First-principles data

compound & space group & functional & mean atomic volume [A^3/atom] \\
\hline
In$_5$Pt$_3$ & No. 12 & r2SCAN & 20.8 \\